First-principles data

## CdSc₂Zr (P4/mmm, tetragonal)
rSCAN results
DOS near EF (about ±0.2 eV): 0.941 states/eV per atom

## Cd₇In₃O₂ (Cmmm, orthorhombic)
MACE-MPA-0 (machine-learned potential) results
V/N: 22.5 Å^3/atom